4H-SiC, Al-Cl pair (Al_Si–Cl_C), 4H polytype, charge -1, spin 1/2, on the hexagonal site of C and the quasi-cubic site of Si, about C1 symmetry, nucleus: C with 4 Si at 1.83 to 1.90 Å, 1.83 Å from the atom with the most spin; PBEsol on HSE06 geometries; isotropic ¹³C hyperfine coupling a 24.8 MHz; axial ¹³C hyperfine coupling b (A∥ = a + 2b) 1.97 MHz; net spin on the atom (in its Voronoi cell) 0.032 electrons